Simulation summary

wurtzite AlN, zinc-zinc pair (ZnAl–ZnAl), net charge -1, electron spin 1/2, roughly Cs local symmetry by DD-PBE0 on HSE06 geometries → total spin-up minus spin-down population of the Al atoms 0.00 electrons, total spin-up minus spin-down population of the N atoms 0.92 electrons, total spin-up minus spin-down population of the Zn atoms 0.07 electrons